r²SCAN+rVV10 predicts that a (11-20) slab of Y2In2Se5 (P3m1, no. 156) has a surface energy of 0.64 J m-2.
r²SCAN+rVV10 predicts that a (310) slab of PdIn3Sn4 (I4/mmm, no. 139) (remark: perhaps lowered by a distortion) has a surface energy of 0.25 J m-2.
r²SCAN gives a (10-2) slab of X1-LSO a surface energy of 0.87 J m-2.
r²SCAN predicts that a (0001) slab of HfMn3 (P3m1, no. 156) has a surface energy of 2.00 J m-2.
r²SCAN predicts that a (10-12) slab of TiVGaN (P-3m1, no. 164) has a surface energy of 2.09 J m-2.
r²SCAN+rVV10 gives the (11-20) surface of Sb2AsTe (R-3m) a surface energy of 0.29 J m-2.
r²SCAN gives a (10-11) slab of TmAgTe2 (P-3m1, no. 164) (remark: may be polar) a surface energy of 0.46 J m-2.
r²SCAN predicts that a (101) slab of Sc5SiSe5 (C2/m, no. 12) has a surface energy of 0.62 J m-2.
r²SCAN predicts that the (101) surface of La3NS3 (Pnma) has a surface energy of 0.60 J m-2.
r²SCAN+rVV10 predicts that the (100) surface of Be2Ge2As3P (C2) has a surface energy of 1.23 J m-2.
r²SCAN predicts that a (110) slab of ZrTi2N (Cmmm, no. 65) has a surface energy of 2.38 J m-2.
r²SCAN gives a (10-12) slab of HfNb2C3 (P-3m1, no. 164) a surface energy of 1.66 J m-2.
r²SCAN predicts that a (10-11) slab of LaNi5In (P63/mmc, no. 194) has a surface energy of 1.56 J m-2.
r²SCAN predicts that a (01-12) slab of LiGdTe2 (P3m1, no. 156) has a surface energy of 0.35 J m-2.
r²SCAN+rVV10 predicts that the (11-20) surface of CdIn4Sb4Se (R3m) has a surface energy of 0.52 J m-2.
r²SCAN predicts that a (111) slab of CuRuO4 (Pnc2, no. 30) has a surface energy of 0.82 J m-2.
r²SCAN+U predicts that a (11-3) slab of SrLaMnSbO6 (Pc, no. 7) has a surface energy of 1.25 J m-2.
r²SCAN+rVV10 predicts that the (100) surface of Zr2Ga3 (Fdd2) has a surface energy of 1.88 J m-2.
r²SCAN gives a (11-20) slab of Hf3OsCu2 (P-3m1, no. 164) a surface energy of 1.99 J m-2.
r²SCAN predicts that a (211) slab of BaPdGa6 (P4/mmm, no. 123) has a surface energy of 0.91 J m-2.
r²SCAN gives a (221) slab of Ta4SiB (P4/mcc, no. 124) a surface energy of 3.30 J m-2.
r²SCAN gives a (101) slab of TiVB3 (Cmcm, no. 63) a surface energy of 3.39 J m-2.
r²SCAN predicts that a (0001) slab of Zr10In3Sb3 (P-62m, no. 189) has a surface energy of 1.45 J m-2.
r²SCAN predicts that the (131) surface of Sm3GaO6 (Cmc21) has a surface energy of 1.33 J m-2.